Q: What does r2SCAN meta-GGA give for BaMgPt [P4/nmm, tetragonal]?
A: The average QTAIM atomic volume of Ba is 30.6 Å^3, the average QTAIM atomic volume of Mg is 7.1 Å^3 and the average QTAIM atomic volume of Pt is 43.8 Å^3.

Q: What does r2SCAN meta-GGA give for Ca2MgPd4Ge3 [P-4m2]?
A: The mean Bader effective charge QB of Ca is 1.44 e, the mean Bader effective charge QB of Mg is 1.53 e, the mean Bader effective charge QB of Pd is -0.96 e and the mean Bader effective charge QB of Ge is -0.19 e.

Task: estimate the r2SCAN + SOC result for YFe2Co2 [I4/mmm, tetragonal].
Answer: magnetic polarization J (spin only) 1.19 T

Q: What does r2SCAN+U+rVV10 give for KMnInCl4 [P21/m]?
A: The E_f is -1.56 eV/atom.

Q: What does r2SCAN+U give for NiTiWO6 [P-31c, trigonal]?
A: The magnitude of ms(Ni) with SOC is 1.73 μ_B.

Task: estimate the r2SCAN meta-GGA result for Ca3CuSi3 [C2/m, monoclinic].
Answer: Vzz(Cu) 3.49 ×10²¹ V/m², EFG asymmetry (Cu) 0.08, size of the Cu NMR quadrupolar coupling CQ 18.5 MHz and highest Cu NQR frequency 9.28 MHz

Task: estimate the r2SCAN+rVV10 shifted to the HSE06 gap result for C11H15N3O3S [P-1, triclinic].
Answer: optical absorption edge at 1 μm⁻¹ (direct transitions only) 4.24 eV, theoretical absorption threshold measured from the band-gap energy 0.18 eV, optical absorption edge at 10 μm⁻¹ (direct transitions only) 4.24 eV, absorption coefficient at 589 nm from direct transitions 0.00 per μm and photovoltaic efficiency limit of a 0.5 μm film from direct optical transitions 0.0 %

Q: What does r2SCAN+rVV10 shifted to the HSE06 gap give for RbThSe2Cl [P21/m, monoclinic]?
A: The n (λ = 589 nm, E at 6° to a) is 2.06, the refractive index approximately perpendicular to (001) at a wavelength of 589 nm is 2.18 and the refractive index at 589 nm for light polarized along b is 2.36.

Q: What does r2SCAN+rVV10 shifted to the HSE06 gap give for C23H40N2O5 [P1, triclinic]?
A: The long-wavelength index of refraction is 1.59, the optical permittivity ε_opt is 2.52, the real part of the complex refractive index at 589 nm is 1.61, the Δn (long-wavelength limit) is 0.089, the birefringence Δn at 589 nm is 0.100 and the Abbe number is 43.

Task: estimate the HSE06 hybrid DFT result for Sr3Ca2Si2N6 [C2/c, monoclinic].
Answer: theoretical smallest direct band-gap energy Eg,dir 3.03 eV and theoretical band gap in the presence of spin-orbit coupling 2.86 eV

Q: What does r2SCAN meta-GGA give for La6Co13In [I4/mcm, tetragonal]?
A: The La 5d projected DOS at the Fermi level (states/eV per La atom) is 0.55, the La 4f projected DOS at the Fermi level (states/eV per La atom) is 0.063, the Co 3d projected DOS at the Fermi level (states/eV per Co atom) is 0.60, the In 5s projected DOS at the Fermi level (states/eV per In atom) is 0.012 and the In 5p projected DOS at the Fermi level (states/eV per In atom) is 0.53.

Task: estimate the r2SCAN meta-GGA result for ZrPt5Sb [P4/mmm, tetragonal].
Answer: antimony 5p occupation number per atom 3.3 and centroid of the occupied Sb 5p PDOS (EF = 0) -4.99 eV

Task: estimate the r2SCAN+rVV10 shifted to the HSE06 gap result for RbEu2Br5 [I4/mcm, tetragonal].
Answer: optical absorption edge at 1 μm⁻¹ (direct transitions only) 3.29 eV, theoretical absorption threshold measured from the band-gap energy 0.02 eV, optical absorption edge at 10 μm⁻¹ (direct transitions only) 3.91 eV, absorption coefficient at 589 nm from direct transitions 0.00 per μm and photovoltaic efficiency limit of a 0.5 μm film from direct optical transitions 2.3 %

Q: What does r2SCAN+rVV10 give for Am2(C2O4)3·6H2O [P-1, triclinic]?
A: The energy above the ground-state hull is 29 meV atom⁻¹, the cohesive energy Ec is 4.90 eV/atom, the D_calc is 3.75 g/cm^3 and the SOC-corrected formation energy is -1.463 eV/atom.

Task: estimate the r2SCAN+U+rVV10 result for V2OF7 [Pc, monoclinic].
Answer: total magnetic moment per atom 0.10 Bohr magnetons per atom

Task: estimate the r2SCAN meta-GGA result for Sr3Ni2Zn2P4 [P-3m1].
Answer: volume 20.1 Å³ per atom

Q: What does r2SCAN meta-GGA give for K3IrO4 [I4/mmm]?
A: The volume is 17.6 Å³ per atom.

Task: estimate the r2SCAN meta-GGA result for NH4NaLi2(SO4)2 [C2].
Answer: shortest N–H bond length 1.02 Å, shortest S–O bond length 1.47 Å, shortest Li–O bond length 1.87 Å and shortest Na–O bond length 2.34 Å

Q: What does r2SCAN meta-GGA give for Ti2IrPd [P4/mmm]?
A: The lightness (L*) is 76, the CIELAB a* (+ red, − green) is 3, the b* value is -1 and the C*ab is 3.

Q: What does r2SCAN+rVV10 give for Tl3ErSc2Te6 [C2/m, monoclinic]?
A: The hole effective mass perpendicular to the ab plane is 0.13 m₀, the hole effective mass along the a axis is 0.28 m₀ and the m*h,b is 0.28 m₀.

Q: What does r2SCAN+U give for ABW-type CsCoPO4 [P21/c, monoclinic]?
A: The magnetic polarization J is 0.074 T.

Task: estimate the HSE06 hybrid DFT result for C4H9NO [P21/c].
Answer: theoretical smallest direct band-gap energy Eg,dir 6.70 eV and theoretical band gap in the presence of spin-orbit coupling 6.62 eV

Task: estimate the r2SCAN meta-GGA result for ZrTiCo [P4/nmm, tetragonal].
Answer: real part of the dielectric function at 633 nm 7.2 and ε2 at 633 nm 27

Task: estimate the r2SCAN meta-GGA result for Pu2Zn17 [R-3m, rhombohedral].
Answer: bulk modulus B 91 GPa